Simulation summary

compound & space group & case & functional & adsorption energy of intact N$_2$ (RPBE) [eV] \\
\hline
RuSnTh (101) surface & Pnma & - & RPBE & -0.47 \\
B2 OsTi (110) surface & Pm$\bar{3}$m & - & RPBE & -0.72 \\
ScRhSi & Pnma & (101) surface & RPBE & -0.32 \\
B$_2$Os$_2$Y (111) surface & Fddd & - & RPBE & -1.08 \\